First-principles data

Within PBEsol on HSE06 geometries, the N_O–N_O pair in HfO2 (Pca21) (charge +1, spin 1/2, on the O site with 3 Hf at a mean 2.10 Å and the O site with 3 Hf at a mean 2.10 Å, about C1 symmetry, nucleus: O with 4 Hf at 2.14 to 2.25 Å, 3.0 Å from the atom with the most spin) (remark: the electron may be partly the host's own) is found to have an isotropic ¹⁷O hyperfine coupling a of -4.13 MHz, an axial ¹⁷O hyperfine coupling b (A∥ = a + 2b) of -1.36 MHz, a quadrupole coupling eQVzz/h of ¹⁷O of -1.16 MHz and a net spin on the atom (in its Voronoi cell) of 0.010 electrons.
The Y_Zr–H_i pair in monoclinic ZrO2 (charge -1, spin 1/2, about C1 symmetry, nucleus: O with 4 Zr at 2.15 to 2.29 Å, 2.15 Å from the atom with the most spin) was studied in PBEsol on HSE06 geometries (remark: this charge is never the stable one), where its isotropic ¹⁷O hyperfine coupling a equals 1.84 MHz, its axial ¹⁷O hyperfine coupling b (A∥ = a + 2b) equals -5.51 MHz, its quadrupole coupling eQVzz/h of ¹⁷O equals -0.36 MHz and its net spin on the atom (in its Voronoi cell) equals 0.066 electrons.
Within DD-PBE0 on HSE06 geometries, Y on Al's site next to interstitial H in alpha-Al2O3 (R-3c) (charge 0, spin 1/2, about C1 symmetry, nucleus: O with 3 Al at 1.87 to 1.94 Å, 1 H at 2.03 Å and 1 Y at 2.29 Å, 2.03 Å from the atom with the most spin) (remark: this charge is never the stable one) is found to have an isotropic ¹⁷O hyperfine coupling a of -48.3 MHz, an axial ¹⁷O hyperfine coupling b (A∥ = a + 2b) of -11.8 MHz, a quadrupole coupling eQVzz/h of ¹⁷O of 2.93 MHz and a net spin on the atom (in its Voronoi cell) of 0.064 electrons.